Simulation summary

r2SCAN+rVV10 with HSE06 band edges predicts that the TiC(100)/single-layer HfS2 junction (remark: this method failed a lab check: a barrier's change between two contacts, against spectra) has an electron injection barrier of 0.262 eV and a hole injection barrier of 1.79 eV.
r2SCAN+rVV10 with HSE06 band edges predicts that ScPt(110) on top of trigonal La2O3(0001), lattice match 2 (remark: this method failed a lab check: a barrier's change between two metals on one substrate) has an electron injection barrier of 1.37 eV and a hole injection barrier of 3.90 eV.
r2SCAN+rVV10 with HSE06 band edges gives TiAl(110) on top of Sc2Te3(001) (remark: this method failed a lab check: a barrier's change between two metals on one substrate) an electron injection barrier of 0.145 eV and a hole injection barrier of 0.184 eV.
r2SCAN with HSE06 band edges predicts that the Ca/GaP(110) metal-semiconductor junction (remark: this method failed a lab check: a barrier's change between two contacts on one III–V crystal; this method failed a lab check: a barrier's change between two nitrides or other such compounds on Si or Ge) has an electron injection barrier of 1.01 eV and a hole injection barrier of 1.22 eV.